First-principles data

r²SCAN gives an O atom (bonded to 2 In, 1 Ga and 1 Zn; 3.13 Å from the defect) at an O vacancy (charge 0; the missing O was bonded to 3 In and 1 Ga; nearest metals In at 1.7 Å, In at 2.2 Å, Ga at 2.2 Å, In at 2.3 Å and Ga at 3.5 Å) in amorphous InGaZnO4 (remark: not checked against measurements; a learned potential made the glass; it may ionize in a larger cell; with the core hole its sign may differ) an O 1s binding energy shift in the initial-state approximation, relative to the O mean in the pristine film of 0.09 eV and an O 1s binding energy shift without final-state effects, relative to the same atom in the absence of the defect of 0.04 eV.